crystal, symmetry, theory, remark, result
NaAsS₂, R3̄m, DFT-PBEsol, doubtful, hole effective mass (harmonic mean over directions) 0.846 m_e
Rb₂PdO₂, Cmc2₁, r²SCAN+D3(BJ)-ATM, -, hole effective mass (harmonic mean over directions) 2.230 m_e
Na₃AgCl₃Br, Pm3̄m, DFT-r2SCAN, doubtful, hole effective mass (harmonic mean over directions) 0.823 m_e
Sc₂ZnGeO₆, R3̄, MS1, doubtful, hole effective mass (harmonic mean over directions) 3.114 m_e
Te₄As₃PI₄, P3m1, r²SCAN+D3(BJ), -, hole effective mass (harmonic mean over directions) 0.497 m_e; maximum zone-centre phonon frequency ω_max of the modelled cell 258.1 cm-1; mixing enthalpy with respect to P3m1 TeAsI and P3m1 TePI -0.737 meV atom⁻¹
CaGa2Se2Te2, Cccm, DFT-r2SCAN, doubtful: two programs disagree under PBEsol, hole effective mass (harmonic mean over directions) 0.544 m_e
CsAgOsO₄, I4̄, DFT (LDA), -, hole effective mass (harmonic mean over directions) 2.821 m_e
Rb₄HFBr₂, P2/m, DFT-PBEsol, doubtful, hole effective mass (harmonic mean over directions) 2.527 m_e
BaSrZrPdO₆, F4̄3m, DFT-PBEsol, doubtful, hole effective mass (harmonic mean over directions) 2.153 m_e
Li₂SnI₄, C2/m, DFT-PBEsol, -, hole effective mass (harmonic mean over directions) 0.533 m_e
Sr₂Ca₄TeSe₅, C2, DFT-r2SCAN, -, hole effective mass (harmonic mean over directions) 0.440 m_e; maximum zone-centre phonon frequency ω_max of the modelled cell 227.8 cm-1; mixing enthalpy with respect to Immm SrCa₂Te₃ and Immm SrCa₂Se₃ 13.91 meV atom⁻¹
AlFeB2O6, R-3, DFT-PBEsol, not the ground state; doubtful, hole effective mass (harmonic mean over directions) 2.646 m_e